compound & space group & method & ab-plane effective electron mass [mₑ] & effective mass of electrons along the crystallographic c axis [mₑ] \\
\hline
RbPbP & P3m1 & r2SCAN+rVV10 & 0.17 & 0.30 \\